Calculated properties

r2SCAN meta-GGA run on ordered Ga0.75Al0.25Sb (I-42m) finished: volume = 29.0 Å³ per atom
r2SCAN meta-GGA run on ZrNi4Zn (F-43m) finished: density = 8.60 g/cm³, energy above competing phases = -21 meV/atom, cohesive energy = 4.70 eV/atom, states at Fermi level = 0.57 per eV per atom
r2SCAN meta-GGA run on GdCo2Ni2B (Cmmm), (010) surface finished: surface energy = 2.07 J/m²
r2SCAN meta-GGA run on CaReN3 (C2/c) finished: formation energy = -0.70 eV per atom
r2SCAN meta-GGA run on Ta2V3Os (R-3m), (11-23) surface finished: surface energy = 3.34 J/m²
RPBE run on shandite-type Pd3Pb2S2 (remark: on (0001)) finished: double layer's capacitance in RPBE = 15.1 μF/cm², potential of zero charge in RPBE = -0.56 V
GGA-PBEsol run on TiNb5C6 (C2/m), neutral C vacancy (V_C), C-rich finished: formation energy = 0.11 eV
r²SCAN, against HSE06's band edges run on InS (Pnnm), N-for-S substitution (N_S) finished: defect's donor level, below the conduction-band bottom = 1.98 eV, defect's acceptor level, above the valence-band top = 0.76 eV, defect's deepest level, from the nearer band edge = 0.76 eV, peak of the defect's emission = 0.96 eV, defect's classical barrier to capture = 0.48 eV
r²SCAN+rVV10 run on MgNi3 (Pm-3m) finished: shear modulus = 74 GPa, Young's modulus = 191 GPa
r2SCAN meta-GGA run on Sr2Nb5O9 (P4/mmm), (001) surface (remark: on the Sr side of (001), next to Nb and Sr) finished: energy of N2's fragments side by side in r2SCAN = -2.76 eV
r2SCAN meta-GGA run on CuHg2AlTe4 (Pmn2_1), (100) surface finished: surface energy = 0.22 J/m²
r²SCANh run on perovskite YRuO3 finished: formation energy = -2.49 eV per atom
the study of doping limits (r²SCAN+rVV10, against HSE06's band edges) run on Cu2MgSiSe4 (Pmn2_1) finished: n-type doping limit below the conduction-band bottom = 1.381 eV, p-type doping limit above the valence-band top = 0.01 eV
r2SCAN meta-GGA run on Y16CdSi31 (Fmm2), no spin finished: density = 4.31 g/cm³, cohesive energy = 4.96 eV/atom, states at Fermi level = 0.511 per eV per atom
r2SCAN meta-GGA run on LaAu2Al2 (P4/nmm), neutral Al vacancy, Al-rich finished: formation energy = 1.85 eV
HSE06 hybrid DFT run on Rb2MoO4 (Pnma) finished: calculated least direct gap = 6.17 eV, calculated band gap with spin-orbit coupling = 6.17 eV, density = 3.63 g/cm³, energy above competing phases = -167 meV/atom; vs measured: density = 3.831 g/cm³ (II, orthorhombic, Pmcn setting, X-ray powder diffraction)
the study of a defect in HSE06 (with r²SCAN's lattice and size correction) run on SrTi2O5 (Cmcm), interstitial O (O_i) finished: defect's acceptor level by HSE06, above the valence-band top = 2.52 eV, defect's deepest level by HSE06, from the nearer band edge = 1.44 eV
r²SCAN+rVV10 run on Zn2InPN4 (Pc) finished: formation energy = -0.50 eV per atom
r²SCAN+rVV10 run on ZrRhP (Pnma) finished: elongation of the equilibrium shape = 1, flatness of the equilibrium shape = 1.06, share of the equilibrium shape on its main form of face = 37 %, mean surface energy of the equilibrium shape = 2.207 J/m², formation energy of a 5 nm particle = -1.145 eV per atom, sphericity of the equilibrium shape = 0.93
r²SCAN+rVV10 run on SnC6P2H18Cl4 (P21/c) finished: magnetic moment = 0.00 μB per atom
DD-RSH-CAM with spin-orbit coupling run on Hf3SnO8 (P2) finished: calculated excess of the least direct gap over the band gap by DD-RSH-CAM = 0.12 eV
r2SCAN meta-GGA run on Fe5Co (Cmmm), interstitial F (F_i) (remark: with a doubt in its output) finished: binding energy of one added F atom = -0.22 eV
r²SCANh run on Ag8Cd4MnSn3Se12S4 (Cm) finished: magnetic moment = 0.09 μB per atom
r2SCAN meta-GGA run on MgCoNi (Amm2) finished: density = 6.05 g/cm³, energy above competing phases = 26 meV/atom, cohesive energy = 3.75 eV/atom, states at Fermi level = 0.62 per eV per atom
r2SCAN meta-GGA run on Ba2H3I (P-3m1) finished: magnetic moment = 0.00 μB per atom
r2SCAN meta-GGA run on CaLu7Nb8C16 (P-1) finished: density = 9.06 g/cm³, energy above competing phases = 56 meV/atom, cohesive energy = 7.02 eV/atom, states at Fermi level = 0.16 per eV per atom
r2SCAN meta-GGA run on Sr3Mg2In9 (Immm), (013) surface finished: surface energy = 0.62 J/m²
GGA-PBEsol run on Nb5Si3 (I4/mcm), (211) surface finished: surface energy = 2.77 J/m²
HSE06 hybrid DFT run on Na2Pb3Br8 (C2/m) finished: calculated band gap = 3.81 eV
r2SCAN meta-GGA run on Sr3Ni2O6 (I4/mmm) finished: bulk modulus = 124 GPa
r2SCAN meta-GGA run on MnSc2S4 (Fd-3m) finished: bulk modulus = 76 GPa
r2SCAN meta-GGA run on Sb4Te2S (R-3m), neutral S vacancy, S-rich finished: formation energy = 1.81 eV